DFT results

formula, symmetry, system, method, remark, result
Ba3AgSb2O9, P-3m1, "neutral Ag-on-Sb antisite, 45-atom cell", DFT (LDA), "doubtful: a missing or small moment may come from starting with too little spin, or none", average DOS within approximately ±0.4 eV of the Fermi level 0.387 states/eV per atom
SrCuO2, Cmcm, -, HSEsol, -, average DOS within approximately ±0.4 eV of the Fermi level 0.126 states/eV per atom
Ti2Hf5C7, P-1, "Ta_Hf defect (site 3 of 3), site fraction 1/10", BLYP, -, average DOS within approximately ±0.4 eV of the Fermi level 0.165 states/eV per atom
Cu7Ge, Fm-3m, "Ge_Cu^0 defect (next to 12 Cu), supercell size: 32 atoms", r²SCAN+SOC, -, average DOS within approximately ±0.4 eV of the Fermi level 0.293 states/eV per atom
Fe3PtNi8, P2/m, "neutral Ni vacancy (site 5 of 5), 24-atom cell", WC, -, average DOS within approximately ±0.4 eV of the Fermi level 0.836 states/eV per atom; spin polarization around the Fermi energy -55.47 %; net spin magnetic moment per cell 28.2 Bohr magnetons; highest spin magnetic moment among all atomic sites 2.954 Bohr magnetons
Ta2NbV2C5, R-3m, "neutral antisite vanadium on the Ta sublattice, supercell size: 40 atoms", DFT (PBEsol), "doubtful: the cells may differ in a second way, such as a distortion that only some of them made, so their differences needn't come from the stated change", average DOS within approximately ±0.4 eV of the Fermi level 0.416 states/eV per atom
Cu3SbTeS3, Cm, -, DFT (r2SCAN), -, average DOS within approximately ±0.4 eV of the Fermi level 0.330 states/eV per atom; mixing energy relative to Cu3SbS4 and Cu3SbTe4 in the I-42m structure 30.00 meV atom⁻¹
NiTi2, Fd-3m, "Ge_Ni defect, site fraction 1/8", hybrid DFT (HSE06), -, average DOS within approximately ±0.4 eV of the Fermi level 0.555 states/eV per atom
Pt2ZrHfLa2, C2/c, -, DFT (PBEsol), -, average DOS within approximately ±0.4 eV of the Fermi level 0.873 states/eV per atom
RhIr2Cr, I-4m2, -, SCAN+rVV10, -, average DOS within approximately ±0.4 eV of the Fermi level 0.861 states/eV per atom; spin polarization around the Fermi energy 19.18 %; highest spin magnetic moment among all atomic sites 2.227 Bohr magnetons
Co3Ir5, Cmmm, -, r²SCAN+rVV10, -, average DOS within approximately ±0.4 eV of the Fermi level 1.093 states/eV per atom; spin polarization around the Fermi energy -14.67 %; highest spin magnetic moment among all atomic sites 1.966 Bohr magnetons
Ni6AuIn4Bi, P-6m2, "Cd substituting for In (site 2 of 3), 1 in 12", hybrid DFT (HSE06), -, average DOS within approximately ±0.4 eV of the Fermi level 0.361 states/eV per atom
Ag2CuY3, P4/mmm, -, AM05, doubtful, average DOS within approximately ±0.4 eV of the Fermi level 0.818 states/eV per atom
BaPtSi3, I4mm, "Au substituting for Pt, 1 in 5", AM05, -, average DOS within approximately ±0.4 eV of the Fermi level 0.324 states/eV per atom
Cu3AsS4, P-43m, "Sb_As defect, site fraction 1/4", hybrid DFT (HSE06), -, average DOS within approximately ±0.4 eV of the Fermi level 0.119 states/eV per atom
Ga2Rh3Mn, P-3m1, "V_Ga^0 defect, supercell size: 36 atoms", optB88-vdW, -, average DOS within approximately ±0.4 eV of the Fermi level 0.504 states/eV per atom; spin polarization around the Fermi energy 41.71 %; net spin magnetic moment per cell 25.03 Bohr magnetons; highest spin magnetic moment among all atomic sites 3.474 Bohr magnetons
cubic perovskite NbBaO3, Pm-3m, "Mo_Nb defect, site fraction 1/8", DFT (PBEsol), -, average DOS within approximately ±0.4 eV of the Fermi level 0.261 states/eV per atom; highest spin magnetic moment among all atomic sites 0.733 Bohr magnetons
Pd8AuSn6, R-3, -, hybrid DFT (HSE06), -, average DOS within approximately ±0.4 eV of the Fermi level 0.315 states/eV per atom
Sr2Pt3PdAl4, P-4m2, "neutral Pt vacancy (4-fold site), 30-atom cell", DFT (PBEsol), -, average DOS within approximately ±0.4 eV of the Fermi level 0.490 states/eV per atom
ZnCa3Sr, Cm, -, HSE03, -, average DOS within approximately ±0.4 eV of the Fermi level 0.927 states/eV per atom
Mn2LaBSi2, P4/mmm, -, DFT (r2SCAN), -, average DOS within approximately ±0.4 eV of the Fermi level 0.404 states/eV per atom; spin polarization around the Fermi energy -7.30 %; highest spin magnetic moment among all atomic sites 2.566 Bohr magnetons
La3CaSe4, Cmmm, -, HISS, -, average DOS within approximately ±0.4 eV of the Fermi level 0.395 states/eV per atom
Zn4Ba4N, I4/mmm, "K_Ba defect, site fraction 1/16", hybrid DFT (HSE06), -, average DOS within approximately ±0.4 eV of the Fermi level 0.622 states/eV per atom
ReVMo2S8, Cm, "Sb_S defect (site 6 of 8), site fraction 1/16", TASK, -, average DOS within approximately ±0.4 eV of the Fermi level 0.247 states/eV per atom
In2Au3Pd4, C2/m, "V_Au^0 defect (next to 3 Au, 3 In and 6 Pd), supercell size: 36 atoms", HISS, -, average DOS within approximately ±0.4 eV of the Fermi level 0.268 states/eV per atom
InTi2N MAX phase, -, -, SG4, -, average DOS within approximately ±0.4 eV of the Fermi level 0.517 states/eV per atom
Mn2BaGe2, I4/mmm, "Cs_Ba defect, site fraction 1/5", DFT (PBEsol), -, average DOS within approximately ±0.4 eV of the Fermi level 0.609 states/eV per atom; spin polarization around the Fermi energy -38.23 %; net spin magnetic moment per cell 22.07 Bohr magnetons; highest spin magnetic moment among all atomic sites 2.334 Bohr magnetons
PtLa4SeS2, P2/m, "P_S defect (site 1 of 2), site fraction 1/8", r²SCAN+SOC, -, average DOS within approximately ±0.4 eV of the Fermi level 0.651 states/eV per atom
Y2PdAu3Ga4, P-4m2, "neutral Au vacancy (5-fold site), 30-atom cell", optB88-vdW, -, average DOS within approximately ±0.4 eV of the Fermi level 0.512 states/eV per atom
Pd3Mg2As2, C2/m, "As_Mg^0 defect, supercell size: 28 atoms", MVS, -, average DOS within approximately ±0.4 eV of the Fermi level 0.366 states/eV per atom
NiFeMn2Ge2, Amm2, -, DFT (PBEsol), -, average DOS within approximately ±0.4 eV of the Fermi level 0.786 states/eV per atom; spin polarization around the Fermi energy -11.31 %; highest spin magnetic moment among all atomic sites 2.336 Bohr magnetons; mixing energy relative to MnFeGe and MnNiGe in the P63/mmc structure -1.119 meV atom⁻¹
HfBaAs2, R-3m, -, OFR2, -, average DOS within approximately ±0.4 eV of the Fermi level 0.176 states/eV per atom